| Formula | Symmetry | System | Functional | Result |
|---|---|---|---|---|
| Cu2ZnSnS4 | Pmn21 | Se substituting for S (site 1 of 3), 1 in 16 | DFT (r2SCAN) | unit cell dimension a 7.626 Å; lattice parameter b 6.640 Å; c-axis lattice parameter 6.326 Å; mean dopant-site bond length (CN = 4) 2.463 Å; relative change in mean atomic volume 0.987 % |
| ordered InAs$_{0.75}$Sb$_{0.25}$ | P$\bar{4}$m2, no. 115 | - | DFT (r2SCAN) | unit cell dimension a 4.427 Å; c-axis lattice parameter 12.34 Å |